Formula  Space group  System  Theory  Result
VMo<sub>3</sub>Ge<sub>5</sub>Si<sub>3</sub>  Pm  neutral Si monovacancy (v<sub>Si</sub>) (next to 3 Ge, 4 Mo, 2 Si and 1 V), 24-atom cell, from the pure elements  r2SCAN meta-GGA  E<sub>form</sub> 3.6 eV
TaNbW<sub>4</sub>Mo<sub>10</sub>  P4/mmm  -  HSE06 hybrid DFT  formation energy from the elements -0.1 eV atom⁻¹
La<sub>5</sub>Pb<sub>3</sub>Se  P6<sub>3</sub>/mcm  neutral C at an interstitial site (C<sub>i</sub>), 36-atom cell  HISS  D(E) averaged from about 0.4 eV below to about 0.4 eV above E<sub>F</sub> 0.391 states/eV per atom
Sc4ZrAg3  P4/mmm  Pt substituting for Ag (14-fold site), 1 in 12  MACE-MPA-0 (machine-learned potential)  substitution energy E<sub>sub</sub> -2.1 eV